DFT results

compound, case, method, remark, "reaction energy for chemisorption from the gas, with reaction at the surface (negative = exothermic) [eV]"
"F2 on the Si(100)-(2×1):H surface, one H on every dimer atom", "coverage 0.85 per nm², reacted: split into 2 × F (on Si), 1 F-F bond opened", rev-vdW-DF2//r2SCAN+rVV10, not checked against measurements, -7.84
MeCHO adsorbed on amorphous SiO2 with 2.1 OSiMe3 and 2.1 OH per nm², "coverage 0.69 per nm², reacted: C3H7O (with CH3 from the surface, on Si)", HSE06-D3//r2SCAN+rVV10, "not checked against measurements; one small patch, and a learned potential made the glass; the surface is metastable, as it has a lower form; other products may be lower", -1.87
"AlMe3 adsorbed on hydroxylated α-Al2O3(1-102), with 4.1 terminal OH and 4.1 bridging OH per nm²", "coverage 0.82 per nm², reacted: split into AlC2H6 (on Al and O) and CH3 (on Al), 1 Al-C bond opened", RPBE-D3//r2SCAN+rVV10, "not checked against measurements; counts from the monomer, though the vapour can be largely dimers; other products may be lower", -1.94